Calculated properties

## Mg2AuGaS4 (I-42m)
DFT (r2SCAN) results
remark: without LO-TO splitting
highest zone-center phonon frequency: 359 cm⁻¹

## HYSe2 (R3m)
TPSS results
remark: doubtful: it includes the strain energy of another functional's geometry
formation energy: -0.81 eV per atom

## ordered LaP0.5As0.5 (R-3m)
DFT-PBEsol results
density of states within about 0.2 eV of the Fermi level: 0.126 states/eV per atom
shear modulus (Hill average): 44.11 GPa
Young's modulus (Hill average): 110.5 GPa
elastic constant C11: 129.9 GPa
elastic constant C12: 39.40 GPa
elastic constant C13: 54.28 GPa

## Al3Cu2Sr (P6/mmm)
DFT-PBEsol results
formation energy: -0.30 eV per atom

## Pb2CdS2Se (Cm), +1% biaxial strain in the (001) plane
SevenNet-l3i5 (machine-learned potential) results
volume: 27.6 Å³ per atom

## ScIn3O6 (R-3)
DFT (r2SCAN) results
hole mass (harmonic mean over directions): 2.138 m_e

## La2PtGa (Amm2)
DFT-PBEsol results
lowest optical phonon at the zone centre (negative if imaginary): 65.34 cm⁻¹

## AlZnLiSc (F-43m)
DFT (LDA) results
formation energy: -0.35 eV per atom